Computed values

| formula | symmetry | method | slope of ln(magnetic moment) vs. ln(volume) | B [GPa] |
|---|---|---|---|---|
| Sc3SbP | Pmmn, No. 59 | r²SCAN | 0.93 | 83.4 |
| Cr2Rh9Ir | P4/mmm, No. 123 | r²SCAN | 2.11 | 253 |
| Sr3Fe2PtO9 | P-3m1, No. 164 | r2SCAN+U | 0.46 | 157 |
| CuPtO3 | Cmmm, No. 65 | r²SCAN | 0.06 | 212 |